Computed values

GaInCoLa in Cmmm, orthorhombic by MACE-MPA-0 (machine-learned potential) -> lowest q = 0 optical phonon frequency ν_opt (minus sign if imaginary) 49.78 cm^-1
boron arsenide, freestanding sheet by PBEsol+D3(BJ) -> lowest q = 0 optical phonon frequency ν_opt (minus sign if imaginary) 191.6 cm^-1
1T-RhTe2 in P-3m1, -1.2% biaxial strain in the (0001) plane by GGA-PBE -> lowest q = 0 optical phonon frequency ν_opt (minus sign if imaginary) 109.1 cm^-1
barium ditelluride in I4/mcm, tetragonal by PET-OMAD-S (machine-learned potential) -> lowest q = 0 optical phonon frequency ν_opt (minus sign if imaginary) -31.30 cm^-1
Pt3IrAl4 in R3 by PET-OMat-S (machine-learned potential) -> lowest q = 0 optical phonon frequency ν_opt (minus sign if imaginary) 86.58 cm^-1
Nb2TaN3 in R32, rhombohedral by GGA-PBE -> lowest q = 0 optical phonon frequency ν_opt (minus sign if imaginary) 240.6 cm^-1
Al2Ni in I4/mmm, tetragonal, +6.75% shear strain between [001] and [100] by r²SCAN -> lowest q = 0 optical phonon frequency ν_opt (minus sign if imaginary) 175.0 cm^-1
tin disulfide, freestanding sheet by GGA-PBE -> lowest q = 0 optical phonon frequency ν_opt (minus sign if imaginary) 188.4 cm^-1
zinc-blende CdTe in F-43m, +2.4% uniaxial strain along [001] by GGA-PBEsol -> lowest q = 0 optical phonon frequency ν_opt (minus sign if imaginary) 140.2 cm^-1
LiCuS in F-43m by PBEsol+U -> lowest q = 0 optical phonon frequency ν_opt (minus sign if imaginary) 180.2 cm^-1, one-third of the trace of the high-frequency dielectric tensor 6.361
Cd2CaSb2 in P-3m1, trigonal by PBE+D3 -> lowest q = 0 optical phonon frequency ν_opt (minus sign if imaginary) 52.12 cm^-1
ScMgSe2I in I-4m2, tetragonal, +1.5% shear strain between [001] and [100] by GGA-PBEsol -> lowest q = 0 optical phonon frequency ν_opt (minus sign if imaginary) 35.05 cm^-1, one-third of the trace of the high-frequency dielectric tensor 5.931, directionally averaged long-wavelength refractive index 2.435
Zr2FeCuO6 in R3, rhombohedral by MACE-MPA-0 (machine-learned potential) -> lowest q = 0 optical phonon frequency ν_opt (minus sign if imaginary) 76.96 cm^-1
AlInCu2O4 in P-3m1, trigonal by LDA+U -> lowest q = 0 optical phonon frequency ν_opt (minus sign if imaginary) 36.34 cm^-1
CuSnPF in P4/mmm, tetragonal by GGA-PBE -> lowest q = 0 optical phonon frequency ν_opt (minus sign if imaginary) -42.54 cm^-1
AgNd2LiP4 in P-4m2, tetragonal by PET-OMat-S (machine-learned potential) -> lowest q = 0 optical phonon frequency ν_opt (minus sign if imaginary) -267.5 cm^-1
Al2CS in R3m, rhombohedral, +1% uniaxial strain along [11-20] by PET-OMAD-S (machine-learned potential) -> lowest q = 0 optical phonon frequency ν_opt (minus sign if imaginary) 141.1 cm^-1
Si2GeSn in P3m1, trigonal, +1% biaxial strain in the (0001) plane by GGA-PBE -> lowest q = 0 optical phonon frequency ν_opt (minus sign if imaginary) 58.12 cm^-1
YTaO4 in P-4m2 by GGA-PBEsol -> lowest q = 0 optical phonon frequency ν_opt (minus sign if imaginary) -163.2 cm^-1, one-third of the trace of the high-frequency dielectric tensor 5.922, directionally averaged long-wavelength refractive index 2.433, optical birefringence (extraordinary minus ordinary) -0.263
Mo2SiGe3 in Pm, monoclinic by PET-OMat-S (machine-learned potential) -> lowest q = 0 optical phonon frequency ν_opt (minus sign if imaginary) 103.2 cm^-1
CoMoSi4 in R-3m, rhombohedral by PET-OMat-S (machine-learned potential) -> lowest q = 0 optical phonon frequency ν_opt (minus sign if imaginary) 144.9 cm^-1
PbSiO4 in Cmmm, orthorhombic, on the lattice of HfSiO4 by GGA-PBEsol -> lowest q = 0 optical phonon frequency ν_opt (minus sign if imaginary) -101.7 cm^-1
Sr2NaSiI in P4mm, tetragonal, -1% uniaxial strain along [001] by GGA-PBEsol -> lowest q = 0 optical phonon frequency ν_opt (minus sign if imaginary) 41.63 cm^-1
AlZrB4 in Pmmm, orthorhombic by PET-OMat-S (machine-learned potential) -> lowest q = 0 optical phonon frequency ν_opt (minus sign if imaginary) 109.6 cm^-1
WTiCAl in R3m, rhombohedral by PW91 -> lowest q = 0 optical phonon frequency ν_opt (minus sign if imaginary) 149.1 cm^-1
Ni3Pd2Fe4Mn in P4mm, tetragonal by PET-OMat-S (machine-learned potential) -> lowest q = 0 optical phonon frequency ν_opt (minus sign if imaginary) 59.45 cm^-1
ZnMg3O4 in Cmmm, orthorhombic, -3% biaxial strain in the (001) plane, other dimensions held by rigid-ion Morse (force field) -> lowest q = 0 optical phonon frequency ν_opt (minus sign if imaginary) 195.1 cm^-1
MnHgSi in F-43m, cubic by r²SCAN (remark: not the ground state) -> lowest q = 0 optical phonon frequency ν_opt (minus sign if imaginary) 161.1 cm^-1
AlGaNSb in Pmc2_1, orthorhombic by MACE-MPA-0 (machine-learned potential) (remark: doubtful: it relaxed to a cell whose proportions differ from the given one's by over 8%) -> lowest q = 0 optical phonon frequency ν_opt (minus sign if imaginary) 65.23 cm^-1
Al2ScIn2N5 in R3m, rhombohedral by PET-OMat-S (machine-learned potential) -> lowest q = 0 optical phonon frequency ν_opt (minus sign if imaginary) 59.02 cm^-1
SrCaHf2O6 in P4/mmm by MACE-MPA-0 (machine-learned potential) -> lowest q = 0 optical phonon frequency ν_opt (minus sign if imaginary) -134.6 cm^-1
GaTlF4 in I-4m2, tetragonal by r²SCAN -> lowest q = 0 optical phonon frequency ν_opt (minus sign if imaginary) -44.01 cm^-1, one-third of the trace of the high-frequency dielectric tensor 2.528, directionally averaged long-wavelength refractive index 1.590, optical birefringence (extraordinary minus ordinary) 0.044